Computed values

According to r²SCAN, a neutral Se antisite on the Te site in rhombohedral LaSrTeSe (#160) (28-site supercell, all Δμ = 0 relative to the elemental phases) has a formation energy of -0.67 eV.
At the r²SCAN level, orthorhombic ZnHf4 (#69) shows a density of states within about 0.4 eV of the Fermi level of 0.937 states/eV per atom.
According to HSE, Mg substituting for Mn in CaMnF5 (C2/c) (1 in 4) (remark: not the ground state) has a calculated gap between filled and empty levels of 0.738 eV, a net spin moment of the cell of 11 μB and a largest spin moment on one atom of 3.289 μB.
According to HISS, hexagonal Ru7Mo(11-20) (#187) (6.8-Å-thick slab) has a work function of 4.41 eV.
At the r²SCAN level, Na3NbSe4 (I-43m) shows a calculated widest gap near the Fermi level of 1.582 eV and a calculated gap between filled and empty levels of 1.582 eV.
According to r²SCAN, La8AuZn2 (C2/m) has a volume of 31.3 Å³ per atom.
At the r2SCAN+rVV10 level, a neutral Zr monovacancy (site 2 of 4) in monoclinic Mo4Zr4CN7 (#6) (32-atom simulation cell) shows a density of states within about 0.4 eV of the Fermi level of 0.328 states/eV per atom.
At the SevenNet-l3i5 (machine-learned potential) level, Te substituting for Br in CsTlBr2 (R-3m) (1 in 14) shows a substitution energy of 2.08 eV.
According to vdW-DF3-opt1, orthorhombic ZnSr2LaBa (#63) (remark: doubtful: it includes the strain energy of another functional's geometry) has an energy of mixing from Ba2Sr2Zn and La2Sr2Zn in the I4/mmm structure of 35.68 meV/atom.
According to DFT-LDA, hexagonal SrLiP(11-20) (#187) (6.4-Å-thick slab) has an electron affinity of 3.27 eV.
At the DFT-LDA level, a (10-10) film of Pt (about 10 Å thick, with Ir for the outermost Pt) (remark: doubtful) shows a density of states within about 0.2 eV of the Fermi level of 1.390 states/eV per atom.
At the GGA-PBEsol level, trigonal Ga2Cu3Pd4 (#164) shows a lowest optical phonon at the zone centre (negative if imaginary) of 77.01 cm⁻¹.